Simulation summary

When tetragonal Ag2 Si1 Te4 Zn1 (space group I-4) is calculated with r2SCAN, the electron effective mass is 0.12 m_e.
When monoclinic hafnium molybdenum zirconium nitride (HfMoZr4N6) (space group Pm) (ε_[001] = +2.4%, uniaxial) is calculated with r2SCAN, the volume is 12 Å³/atom.